When AgScSe2 in P-3m1 is calculated with DFT (r2SCAN), the Ag c-axis RMS displacement at 298 K is 0.125 Å, the square root of the mean-square displacement (MSD) of Ag along an axis normal to c at 298 K is 0.188 Å, the Sc c-axis RMS displacement at 298 K is 0.103 Å, the square root of the mean-square displacement (MSD) of Sc along an axis normal to c at 298 K is 0.098 Å, the Se c-axis RMS displacement at 298 K is 0.101 Å and the square root of the mean-square displacement (MSD) of Se along an axis normal to c at 298 K is 0.094 Å.
When Ni3PtO2(BO3)2 in C2/m is calculated with r2SCAN+U, the Ni a-axis RMS displacement at 298 K is 0.065 Å, the root mean square displacement (RMSD) of Ni along the crystallographic b axis at 298 K is 0.067 Å, the Ni c-axis RMS displacement at 298 K is 0.063 Å, the Pt a-axis RMS displacement at 298 K is 0.049 Å, the root mean square displacement (RMSD) of Pt along the crystallographic b axis at 298 K is 0.048 Å and the Pt c-axis RMS displacement at 298 K is 0.048 Å.
When LiInMo3O8 in P3m1 is calculated with r2SCAN+U, the Li c-axis RMS displacement at 298 K is 0.077 Å, the square root of the mean-square displacement (MSD) of Li along an axis normal to c at 298 K is 0.106 Å, the In c-axis RMS displacement at 298 K is 0.056 Å, the square root of the mean-square displacement (MSD) of In along an axis normal to c at 298 K is 0.061 Å, the Mo c-axis RMS displacement at 298 K is 0.055 Å and the square root of the mean-square displacement (MSD) of Mo along an axis normal to c at 298 K is 0.050 Å.
When Cd3SeS2 in Fdd2 is calculated with r2SCAN+rVV10, the Cd a-axis RMS displacement at 298 K is 0.146 Å, the root mean square displacement (RMSD) of Cd along the crystallographic b axis at 298 K is 0.140 Å, the Cd c-axis RMS displacement at 298 K is 0.142 Å, the Se a-axis RMS displacement at 298 K is 0.133 Å, the root mean square displacement (RMSD) of Se along the crystallographic b axis at 298 K is 0.126 Å and the Se c-axis RMS displacement at 298 K is 0.127 Å.
We ran r2SCAN+rVV10 on RuBi4I2 in I4/m and found that its Ru c-axis RMS displacement at 298 K is 0.092 Å, its square root of the mean-square displacement (MSD) of Ru along an axis normal to c at 298 K is 0.137 Å, its Bi c-axis RMS displacement at 298 K is 0.127 Å, its square root of the mean-square displacement (MSD) of Bi along an axis normal to c at 298 K is 0.152 Å, its I c-axis RMS displacement at 298 K is 0.225 Å and its square root of the mean-square displacement (MSD) of I along an axis normal to c at 298 K is 0.172 Å.
When Zn2InTaN4 in Pmn2_1 is calculated with DFT (r2SCAN), the Ta a-axis RMS displacement at 298 K is 0.055 Å, the root mean square displacement (RMSD) of Ta along the crystallographic b axis at 298 K is 0.058 Å, the Ta c-axis RMS displacement at 298 K is 0.063 Å, the N a-axis RMS displacement at 298 K is 0.074 Å, the root mean square displacement (RMSD) of N along the crystallographic b axis at 298 K is 0.074 Å and the N c-axis RMS displacement at 298 K is 0.076 Å.
When Ga2SiS in I-42d is calculated with DFT (r2SCAN), the Ga c-axis RMS displacement at 298 K is 0.098 Å, the square root of the mean-square displacement (MSD) of Ga along an axis normal to c at 298 K is 0.098 Å, the Si c-axis RMS displacement at 298 K is 0.090 Å, the square root of the mean-square displacement (MSD) of Si along an axis normal to c at 298 K is 0.091 Å, the S c-axis RMS displacement at 298 K is 0.088 Å and the square root of the mean-square displacement (MSD) of S along an axis normal to c at 298 K is 0.088 Å.
When PdSnS in Pca2_1 is calculated with DFT (r2SCAN), the Pd a-axis RMS displacement at 298 K is 0.071 Å, the root mean square displacement (RMSD) of Pd along the crystallographic b axis at 298 K is 0.070 Å, the Pd c-axis RMS displacement at 298 K is 0.073 Å, the Sn a-axis RMS displacement at 298 K is 0.077 Å, the root mean square displacement (RMSD) of Sn along the crystallographic b axis at 298 K is 0.079 Å and the Sn c-axis RMS displacement at 298 K is 0.078 Å.
We ran DFT (r2SCAN) on M'-yttrium tantalate in P2/c and found that its Y a-axis RMS displacement at 298 K is 0.062 Å, its root mean square displacement (RMSD) of Y along the crystallographic b axis at 298 K is 0.065 Å, its Y c-axis RMS displacement at 298 K is 0.062 Å, its Ta a-axis RMS displacement at 298 K is 0.056 Å, its root mean square displacement (RMSD) of Ta along the crystallographic b axis at 298 K is 0.059 Å and its Ta c-axis RMS displacement at 298 K is 0.052 Å.
When Rb2C2O4 in Pbam is calculated with DFT (r2SCAN), the O a-axis RMS displacement at 298 K is 0.131 Å, the root mean square displacement (RMSD) of O along the crystallographic b axis at 298 K is 0.133 Å and the O c-axis RMS displacement at 298 K is 0.196 Å.
When SrCaTe4 in P4/nbm is calculated with r2SCAN+rVV10, the Sr c-axis RMS displacement at 298 K is 0.105 Å, the square root of the mean-square displacement (MSD) of Sr along an axis normal to c at 298 K is 0.117 Å, the Ca c-axis RMS displacement at 298 K is 0.109 Å, the square root of the mean-square displacement (MSD) of Ca along an axis normal to c at 298 K is 0.121 Å, the Te c-axis RMS displacement at 298 K is 0.119 Å and the square root of the mean-square displacement (MSD) of Te along an axis normal to c at 298 K is 0.111 Å.
When Li2Ca2Si2O7 in P6_122 is calculated with DFT (r2SCAN), the Li c-axis RMS displacement at 298 K is 0.119 Å, the square root of the mean-square displacement (MSD) of Li along an axis normal to c at 298 K is 0.098 Å, the Ca c-axis RMS displacement at 298 K is 0.087 Å, the square root of the mean-square displacement (MSD) of Ca along an axis normal to c at 298 K is 0.103 Å, the Si c-axis RMS displacement at 298 K is 0.064 Å and the square root of the mean-square displacement (MSD) of Si along an axis normal to c at 298 K is 0.068 Å.